First-principles data

In experiments on MnS2 (hauerite, Pa-3), the density is 3.5 g/cm³ (specific gravity of mineral). We ran PBEsol on orthorhombic MnS2 (space group Pnnm, #58) (remark: not the ground state) and found that its unit cell dimension a is 4.626 angstrom, its cell length b is 5.476 angstrom, its c is 3.177 angstrom, its mass density is 4.913 g/cm3, its mean nearest-neighbour distance is 2.206 angstrom and its shortest distance between manganese and a neighbouring atom is 2.206 angstrom.
When hexagonal NiCu9 (space group P-6m2, #187) (under uniaxial strain of -1% in the [11-20] direction) is calculated with PBEsol, the unit cell dimension a is 2.505 angstrom, the c is 20.74 angstrom, the mass density is 9.357 g/cm3, the mean nearest-neighbour distance is 2.479 angstrom, the shortest Ni–X distance (X in the first shell) is 2.479 angstrom and the longest Ni–neighbour distance in the first coordination sphere is 2.505 angstrom.
When tetragonal Hf3Zr4C2N5 (space group I4mm, #107) ((001)-plane biaxial strain: +1.6%) is calculated with PBEsol, the unit cell dimension a is 3.275 angstrom, the c is 31.79 angstrom, the mass density is 9.688 g/cm3, the mean nearest-neighbour distance is 2.252 angstrom, the shortest C–X distance (X in the first shell) is 2.207 angstrom and the longest C–neighbour distance in the first coordination sphere is 2.335 angstrom.
As measured, unstrained SiO2 (α tridymite, C2/c) has a density of 2270 kg/m³, or 2.27 g/cm³. When monoclinic SiO2 (space group C2/c, #15) (under uniaxial strain of -2.25% in the [100] direction) is calculated with r2SCAN, the unit cell dimension a is 8.732 angstrom, the cell length b is 4.900 angstrom, the c is 8.804 angstrom, the mass density is 2.289 g/cm3, the mean nearest-neighbour distance is 1.607 angstrom and the shortest O–X distance (X in the first shell) is 1.602 angstrom.